Q: What does r2SCAN+rVV10 give for Ta2 cluster adsorbed on monolayer MoTe2 (most stable flat-lying geometry)?
A: The shortest Ta-Ta distance within the cluster is 2.50 Å, the shortest distance to a surface Te atom is 2.58 Å, the net Bader charge on the cluster is 1.08 e, the net Hirshfeld spin moment on the cluster is 0.0 μB and the adhesion energy against the free cluster frozen in this shape (positive if bound) is 3.64 eV.